Within r2SCAN shifted to the HSE06 gap, CuGdKO3 in #12 is found to have a calculated onset above band gap of 0.04 eV, an onset of direct absorption at 10 per μm of 3.57 eV, a direct absorption at 589 nm of 0.00 per μm and an efficiency of an ideal solar cell 0.5 μm thick by direct absorption of 1.0 %.